1. H/Si(100)-(2×1) at one H per dimer atom, MoO2Cl2 adsorbed, 1.18 nm² supercell, gas pressure 10 Pa: transition-state theory on rev-vdW-DF2//r2SCAN+rVV10 (remark: not checked against measurements; a lower, reacted state exists) log10 of the equilibrium fractional coverage by the intact molecule, ignoring reactions (250 °C) -9.7